First-principles data

Q: What does rev-vdW-DF2 give for rhombohedral PdLi2 (space group R-3m)?
A: The formation enthalpy is -0.3 eV/atom.

Task: estimate the HSE06 result for pyrochlore La2Hf2O7 (space group Fd-3m).
Answer: formation enthalpy -3.7 eV/atom

Q: What does r²SCAN give for orthorhombic Sn4AlCsGe (space group Fdd2)?
A: The formation enthalpy is -0.1 eV/atom.

Task: estimate the r²SCANh result for AgAuGa2S4 (space group Pbam).
Answer: formation enthalpy -0.6 eV/atom